Computed values

| crystal | system | functional | remark | O K-edge σ<sub>abs</sub> at peak 1 of 2 [Mb] | maximum cross-section σ<sub>max</sub> of O K-edge absorption peak 2 of 2 [Mb] |
|---|---|---|---|---|---|
| InGaZnO<sub>4</sub> in the amorphous phase | O atom (neighbours Ga at 1.84 Å (which has 4 O), In at 2.06 Å (4 O), In at 2.22 Å (6 O); 2.46 Å from the defect) at an O vacancy (charge +2; the missing O was bonded to 2 In and 1 Ga; nearest metals Ga at 2.1 Å, In at 2.5 Å, In at 2.5 Å, Ga at 2.6 Å and Ga at 3.3 Å), 1 eV broadening, energy scale calibrated to ZnO's measured peak | LAK with a full core hole on r2SCAN geometries | not checked against measurements; a learned potential made the glass | 0.98 | 0.54 |